We ran DFT (r2SCAN) on the C40 NbSi2(0001) / 4 atomic planes of hcp Ru(0001) / C40 NbSi2(0001) junction (listed from the bottom up, matched at 1:3:1 surface cells, strained by up to 1.6%, close-packed rows parallel) (remark: an idealized interface) and found that its interlayer spacing (between the Ru and the upper NbSi2) is 2.11 Å, its closest Ru–Si contact between the ruthenium layer and the NbSi₂ above it is 2.37 Å and its closest Ru–Nb contact between the ruthenium layer and the NbSi₂ above it is 2.67 Å.
When Sn at the coincidence interface of Cu(111) with Ta-terminated trigonal Ta2N(0001) (most stable site, one solute atom per 0.72 nm², matched at 13:9 surface cells, rotated by 13.9°, Ta2N strained by -1.2% and -1.2%) is calculated with DFT (r2SCAN) (remark: an idealized interface, with no sites tried inside the Ta2N), the shortest Sn–Cu interatomic distance involving the solute is 2.61 Å, the atoms-in-molecules (AIM) charge of the Sn solute atom is 0.32 e and the atomic volume of the Sn solute (Voronoi) is 13.0 Å3.
We ran ωB97M-V/C-PCM//B3LYP-D4 on the aqueous reaction with reactants H₂O₂ and SiF(OH)₂(OSiH₃) and products SiF(OH)₂(OOH) and SiH₃(OH) (undissociated species, c = 1 mol/L, pure H2O as implicit solvent only) (remark: checked against only a few measurements) and found that its change in Gibbs energy on reaction at 25 °C is 33.8 kJ/mol.
When the gas-phase dissociation SiH3(SMe)⁻ (in loosely held pieces) → SiH3 + SMe⁻ is calculated with ωB97M-V//ωB97X-D3(BJ) (remark: not checked against measurements; the ion is at best metastable), the dissociation energy at 0 K is 1.71 eV.
When Si on the S site in greenockite (CdS) is calculated with r2SCAN+rVV10 with HSE06 band edges (remark: an unsure finite-size correction), the transition level (4+/2+) above Ev is 0.64 eV and the transition level (4+/2+) below Ec is 1.59 eV.
We ran PBEsol on r2SCAN geometries on Si on the N site in tetragonal Ta₄N₅ [I4/m] (lowest-energy inequivalent site) (remark: not checked against measurements) and found that its heat of solution of silicon (references: bulk Si, N₂) is 4.88 eV.
We ran r2SCAN+rVV10 with HSE06 band edges on F on Te's site in rhombohedral Bi2Te3 [R-3m] (on the 3a site with 6 Bi neighbours at a mean 3.27 Å, in the growth that favours it most, with chemical potentials relative to the elements of -3.57 eV for F and -0.45 eV for Te) (remark: not checked against measurements) and found that its formation energy in the +1 charge state with the Fermi level at the valence band maximum is 0.68 eV, its formation energy in the 0 charge state with the Fermi level at the valence band maximum is 1.48 eV, its formation energy in the -1 charge state with the Fermi level at the valence band maximum is 2.05 eV and its E_form (EF at midgap) is 1.10 eV.
We ran PBE0-D3(BJ)//ωB97X-D3(BJ) on the gas-phase ion-pair formation e⁻ + SnMe(vinyl) → Sn(vinyl)⁺ + CH3⁻ + e⁻ (remark: not checked against measurements) and found that its thermochemical threshold Eth(0 K) is 9.14 eV.
When the aqueous cleavage of the Si-O bond of Si(OPO(OH)2)(OSiH3)2-OSiH3 (a cluster model of SiO2) by HF (associative pathway, 3 additional explicit waters, etchant concentration 1 mol/L) is calculated with LC-ωPBE-D3(BJ)/SMD//B3LYP-D4 (remark: this method missed its lab check; the change with temperature is unreliable), the common logarithm of the transition-state theory (TST) rate per bond per second in 1 molar etchant at 80 °C is 5.9.
We ran hybrid DFT (HSE06) on near-interfacial V_O defect with one H atom added, a-Al₂O₃ on a-InGa₃Zn₂O₈ (4.9 Å into the a-InGa₃Zn₂O₈ from interface 1) (remark: one site in one model; the passivant doesn't stay bonded at the defect) and found that its net spin magnetic moment in charge state +2 is 1 Bohr magnetons, its minimum bond length at the H atom (H–O bond), charge state +2 is 0.976 Å, its IAO charge of the H atom, charge state +2 is 0.37 e and its largest local magnetic moment by Hirshfeld analysis, on In, charge state +2 is 0.39 Bohr magnetons.
When the reaction O-WF5* + H2O → O-WF4(OH)* + HF (co-reactant's ligand exchange; following O-H* + WF6 → O-WF5* + HF; the grafted W is bonded to one O of the surface) on α-cristobalite SiO2(101) with 4.9 single silanols per nm² (1.63 nm² cell) is calculated with transition-state theory on HSE06-D3(BJ)//r2SCAN+rVV10 (remark: r2SCAN+rVV10 missed its lab check on barriers), the common logarithm of the barrier-crossing frequency per free site, in s⁻¹, from the gas at 1 Torr and 100 °C is -2.5, the common logarithm of the barrier-crossing frequency per free site, in s⁻¹, from the gas at 1 Torr and 200 °C is -2.0, the common logarithm of the barrier-crossing frequency per free site, in s⁻¹, from the gas at 1 Torr and 300 °C is -1.6, the common logarithm of the barrier-crossing frequency per free site, in s⁻¹, from the gas at 1 Torr and 400 °C is -1.4, the log10 of the rate constant in s⁻¹ from the adsorbed state at 100 °C is -0.5 and the log10 of the rate constant in s⁻¹ from the adsorbed state at 200 °C is 1.8.
When an extra Al atom in hydrogenated amorphous silicon carbonitride (SiCN:H) with 39% H (Fermi level at mid-gap) is calculated with HSE06 on r2SCAN geometries (remark: not checked against measurements; the glass is a bond-switching model), the stable charge state q is 1 e.